Simulation summary

Bi$_2$InK (I4/mcm) by r2SCAN+rVV10 → density 7.37 g/cm³, cohesive energy 2.35 eV/atom, states at Fermi level 0.482 per eV per atom
NbTaBaO$_6$ (P2) by r2SCAN meta-GGA → density 6.67 g/cm³, energy above competing phases 17 meV/atom, cohesive energy 6.90 eV/atom
Sn$_2$Pd$_2$Mg (P$\bar{4}$m2) by DFT (PBEsol) → density 6.80 g/cm³, states at Fermi level 0.50 per eV per atom
ZrSnTe (P4/nmm) by r2SCAN meta-GGA → density 7.61 g/cm³, energy above competing phases -31 meV/atom, cohesive energy 4.52 eV/atom, states at Fermi level 0.22 per eV per atom [measured: density = 7.826 g/cm³ (tetragonal, calculated from X-ray cell)]
NiTa$_2$H$_2$ (I4cm), without spin polarization by r2SCAN meta-GGA → density 13.97 g/cm³, cohesive energy 5.29 eV/atom, states at Fermi level 0.59 per eV per atom
CdCl$_2$ (Pnnm) by r2SCAN+rVV10 → density 4.17 g/cm³, cohesive energy 2.73 eV/atom [measured: CdCl2 (R-3m): density = 4.08 g/cm³, cohesive energy = 177.6 kcal/mol (298 K)]
AgNa$_2$As (Cmcm) by r2SCAN+rVV10 → density 4.26 g/cm³, energy above competing phases -50 meV/atom, cohesive energy 2.57 eV/atom
SnTlRh$_4$Mg$_2$ (P4/mmm) by r2SCAN meta-GGA → density 10.29 g/cm³, energy above competing phases -2 meV/atom, cohesive energy 4.32 eV/atom, states at Fermi level 0.18 per eV per atom
SnNaF$_3$ (P6$_3$mc) by DFT (PBEsol) → density 3.62 g/cm³
Y$_3$Ge$_4$ (Cmcm) by r2SCAN meta-GGA → density 5.97 g/cm³, energy above competing phases -7 meV/atom, cohesive energy 4.85 eV/atom, states at Fermi level 0.28 per eV per atom
CaCu5-type Ni$_5$La by r2SCAN meta-GGA → density 8.56 g/cm³, energy above competing phases -33 meV/atom, cohesive energy 4.77 eV/atom, states at Fermi level 0.70 per eV per atom [measured: density = 8.3 g/cm³ (298 K, as-cast)]
TiPtS$_4$ (P$\bar{3}$m1) by r2SCAN+D4 → density 5.26 g/cm³, energy above competing phases 8 meV/atom
BaGe$_7$P$_{12}$ (R$\bar{3}$) by r2SCAN meta-GGA → density 3.87 g/cm³, energy above competing phases -25 meV/atom, cohesive energy 3.71 eV/atom
GaSbO$_3$ (R3m) by r2SCAN+rVV10 → density 6.40 g/cm³, energy above competing phases 98 meV/atom, cohesive energy 4.57 eV/atom
AgLi$_{15}$S$_8$ (F$\bar{4}$3m) by r2SCAN+rVV10 → density 2.09 g/cm³, cohesive energy 3.59 eV/atom
Cu$_4$CaP$_2$ (R$\bar{3}$m) by HSE06 hybrid DFT → density 5.62 g/cm³, energy above competing phases 23 meV/atom
CuNiBa$_2$ (P6$_3$/mmc) by r2SCAN meta-GGA → density 4.80 g/cm³, energy above competing phases 31 meV/atom, cohesive energy 3.15 eV/atom, states at Fermi level 1.19 per eV per atom
tetragonal KTmPb2 (No. 123), no spin by r2SCAN meta-GGA → density 8.39 g/cm³, states at Fermi level 0.437 per eV per atom
CdCaO$_2$ (I4$_1$/amd) by r2SCAN meta-GGA → density 5.74 g/cm³, energy above competing phases -1 meV/atom, cohesive energy 4.46 eV/atom
Hf4CuGe (I422) by r2SCAN meta-GGA → density 12.45 g/cm³, energy above competing phases 46 meV/atom, cohesive energy 5.93 eV/atom, states at Fermi level 1.07 per eV per atom
PtZnSn (F-43m) by DFT-LDA → density 11.17 g/cm³, states at Fermi level 0.37 per eV per atom
SnRh$_2$Sr$_2$ (Immm) by DFT (PBEsol) → density 6.98 g/cm³, states at Fermi level 0.79 per eV per atom
Ba3NbSb3O (Pnma) by r2SCAN+rVV10 → density 5.09 g/cm³, energy above competing phases 54 meV/atom, cohesive energy 4.56 eV/atom
Mg2NiH4 (P41212) by r2SCAN meta-GGA → density 2.54 g/cm³, energy above competing phases 44 meV/atom, cohesive energy 2.74 eV/atom [measured: Mg2NiH4 (C2/c): density = 2.685 g/cm³]